1. Ca4H7F (space group P-43m): r²SCAN formation energy -1.10 eV/atom
2. ZnGa2Se3Te (space group P1): PET-OMAD-S (machine-learned potential) formation energy -0.54 eV/atom